Crystal	Symmetry	System	Theory	Remark	Result
MgHg3S2O2	P3m1	-	DFT-PBE	-	calculated VBM–CBM gap 0.00 eV
rhombohedral Si₂CGe	R3m, #160	(112̄0) surface, 3.5 Å slab	revPBE	-	EA 4.06 eV
trigonal Ru₉W₂Ta	P3̄m1, #164	-	DFT-PBEsol	-	atomic volume 14.0 Å^3/atom
trigonal ordered Na₀.₅Li₀.₅Se₀.₂₅S₀.₇₅	P3m1, #156	-	DFT-PBE	doubtful: the cell and its end members may not have kept one structure	NaLiS₂–NaLiSe₂ mixing energy (P3m1 endmembers as reference) -2.063 meV atom⁻¹